Simulation summary

monoclinic InGaZnO4 (indium gallium zinc oxide) in P2/m, no. 10, Zn_{Ga} defect, ordered cations, spin moment of 1 μB in the 0 charge state and 0 μB in the -1 charge state by DD-r2SCAN (remark: the carrier changes its orbital on the way; such barriers missed their lab check, and real ones can be far lower) => ΔE_b for electron capture, q = 0 (classical, from potential energy curves along the configuration coordinate) 0.48 eV, Marcus electron-capture barrier, q = 0 0.72 eV, Marcus hole-capture barrier, q = -1 0.01 eV